Calculations on ordered LiAl0.5Ga0.5O2 (Pc, monoclinic) with PBEsol yield a me* of 0.44 m0.

With LDA, we obtain for Al5AsIn2P6 (Cm, monoclinic) (remark: doubtful) a me* of 0.33 m0.

With r2SCAN, we obtain for CdGe2O7Sn (C2, monoclinic) a me* of 0.25 m0.

With PBEsol, we obtain for Y2ScAl2InN6 (C2/m) a me* of 0.36 m0.